Computed values

crystal; symmetry; case; method; remark; substitution energy E_sub [eV]
Al1 Pt3; I4/mcm; substitutional Ta on the Pt site (site 1 of 2), 1/24 substitution; r²SCAN+SOC; -; -0.65
Mo1 S1 Se3 Ta1; P3m1; substitutional P on the S site (next to 3 Mo), 1/6 substitution; DFT-r2SCAN; doubtful: it includes the strain energy of another functional's geometry; 1.60
Pt4 S3 Se3 Te2; P1; substitutional Ga on the Pt site (next to 5 S and 1 Se), 1/8 substitution; r²SCAN+D3(BJ); -; -0.65
MgHgSi2As4; I-4; Te substituting for As, 1 in 20; MS-PBEl; doubtful: it includes the strain energy of another functional's geometry; 1.08
tetragonal AgInS2; -; substitutional Ge on the In site, 1/8 substitution; rev-vdW-DF2; doubtful: it includes the strain energy of another functional's geometry; 1.25
Ag2 Cu1 Mg4; R-3m; substitutional Al on the Mg site (11-fold site), 1/16 substitution; SevenNet-l3i5 (machine-learned potential); -; 0.01
ordered Ge3.5Si3.5C; P1; substitutional Sn on the Si site (site 2 of 7), 1/14 substitution; DFT-r2SCAN; -; 0.78
MgZnSSe; Cm; Cu substituting for Zn (next to 1 S and 3 Se), 1 in 8; r²SCAN+D3(BJ); -; 1.98